Task: estimate the r2SCAN meta-GGA result for Na$_{23}$Nb$_8$O$_{32}$ (Cm).
Answer: energy relative to competing phases 23 meV/atom